Simulation summary

We ran r²SCAN+D4 on I-Cu<sub>2</sub>WS<sub>4</sub> and found that its atomic volume is 21.2 Å³/atom.
We ran r2SCAN on the (10-17) facet of rhombohedral BaCdInBi<sub>2</sub> (R-3m) and found that its surface energy σ is 0.29 J/m^2.
When monoclinic NiIn<sub>2</sub>GeO<sub>6</sub> (P2<sub>1</sub>/c) is calculated with r²SCAN+U, the calculated bandgap is 2.01 eV.
We ran r²SCAN+DMFT at 600 K with J = 0.95 eV and a fixed double counting, paramagnetic on hexagonal Mn<sub>2</sub>AlC (P6<sub>3</sub>/mmc) (j: 0.95, double counting: fixed, bands: r2scan, kelvin: 600) and found that its DMFT gap in the paramagnetic phase is 0.0 eV, its largest screened local moment along one axis from paramagnetic DMFT is 1.80 Bohr magnetons and its max. local √⟨m_z²⟩ (DMFT) is 2.58 Bohr magnetons.
When InYBa$_{3}$Sb$_{4}$ (#62) is calculated with HSE06, the calculated minimum direct band gap is 0.68 eV and the density is 5.34 g/cm³.
We ran r²SCAN+U on tetragonal NiPd<sub>2</sub>F<sub>6</sub> (P4<sub>2</sub>/mnm) and found that its B<sub>0</sub> is 103 GPa.
When triclinic BiSi<sub>2</sub>Se<sub>6</sub> (P-1) is calculated with r2SCAN, the density is 4.44 g/cm³, the formation energy ΔE<sub>cp</sub> relative to the most competing phases is 10 meV atom⁻¹ and the E<sub>coh</sub> is 3.44 eV/atom.
We ran r²SCAN+rVV10 on NaZrON (Pmmn) and found that its calculated minimum direct band gap is 2.38 eV.
When orthorhombic LaZr<sub>3</sub>N<sub>5</sub> (Pnma) is calculated with r2SCAN, the atomic volume is 13.6 Å³/atom.
When hexagonal Ru<sub>2</sub>B<sub>3</sub> (P6<sub>3</sub>/mmc) is calculated with revTPSS, the heat of formation is -0.35 eV/atom.
We ran r2SCAN on monoclinic Hf<sub>5</sub>B<sub>2</sub> (C2/m) and found that its total magnetic moment per atom is 0.00 μ_B/atom.
When orthorhombic Zn<sub>2</sub>FeScO<sub>5</sub> (Pmc2<sub>1</sub>) is calculated with r²SCAN+U, the density is 4.96 g/cm³ and the formation energy ΔE<sub>cp</sub> relative to the most competing phases is 15 meV atom⁻¹.